Calculated properties

Task: estimate the a learned potential, which relaxed it where DFT didn't result for Ni3Lu3B2H (P-62m).
Answer: volume, as a learned potential alone relaxes it 14.41 Å³ per atom, formation energy, as a learned potential alone relaxes it -0.334 eV per atom and energy above rivals, as a learned potential alone relaxes it 293 meV per atom

Task: estimate the a learned potential, which relaxed it where DFT didn't result for Ni7Bi2S6 (P1).
Answer: volume, as a learned potential alone relaxes it 16.43 Å³ per atom, formation energy, as a learned potential alone relaxes it -0.333 eV per atom and energy above rivals, as a learned potential alone relaxes it 74 meV per atom